Compound & Symmetry & System & Theory & Result \\
\hline
B1 MgSe(210) surface & - & MgSe-terminated, with MgSe beneath, from the bulk band edges & HSE06 & electron affinity χ 3.09 eV \\
MgPdPt$_{2}$O$_{6}$ & #65 & F$_{O}$ defect, Wyckoff position 4j (0, 0.15, 0.5) & HSE06 & (+1/0) defect level above the top of the valence band 1.21 eV; donor ionization energy (+1/0) 0.95 eV; acceptor ionization energy (0/-1) 1.51 eV; (0/-1) defect level below the bottom of the conduction band 0.65 eV \\